{"formula": "CdInO2", "sg": "R-3m", "case": "(01-15) surface", "xc": "r2SCAN", "remark": "perhaps lowered by a distortion", "surface energy γ [J m-2]": 0.02}
{"formula": "Ag8SrBa3Si4S16", "sg": "P-42m", "case": "(211) surface plane", "xc": "r2SCAN+rVV10", "remark": "perhaps lowered by a distortion", "surface energy γ [J m-2]": 0.72}
{"formula": "Ni3Al4O9", "sg": "C2/m", "case": "(100) surface", "xc": "r2SCAN", "surface energy γ [J m-2]": 0.87}
{"formula": "Cr2GeO6", "sg": "Pnma", "case": "(021) surface", "xc": "r2SCAN", "surface energy γ [J m-2]": 0.93}
{"formula": "SrLaNiTaO6", "sg": "Pc", "case": "(001) surface", "xc": "r2SCAN+U", "surface energy γ [J m-2]": 1.37}
{"formula": "C14 Al2Zr", "case": "(10-10) surface plane", "xc": "r2SCAN", "surface energy γ [J m-2]": 1.79}
{"formula": "SnIn6Pb11Te12I6", "sg": "Cm", "case": "(010) surface plane", "xc": "r2SCAN+rVV10", "surface energy γ [J m-2]": 0.45}
{"formula": "orthorhombic SnCsBr3", "sg": "Pnma", "case": "(100) surface plane", "xc": "r2SCAN+rVV10", "surface energy γ [J m-2]": 0.15}
{"formula": "SnNaP", "sg": "R3m", "case": "(10-11) surface plane", "xc": "r2SCAN+rVV10", "remark": "may be polar", "surface energy γ [J m-2]": 0.70}
{"formula": "CaRh3Zn2", "sg": "P6/mmm", "case": "(21-31) surface", "xc": "PBEsol", "surface energy γ [J m-2]": 1.64}
{"formula": "Ti5Cu2O12", "sg": "P-1", "case": "(100) surface plane", "xc": "r2SCAN+U+rVV10", "surface energy γ [J m-2]": 0.74}
{"formula": "BPO4NH3", "sg": "P1", "case": "(001) surface plane", "xc": "r2SCAN+D4", "remark": "may be polar", "surface energy γ [J m-2]": 0.73}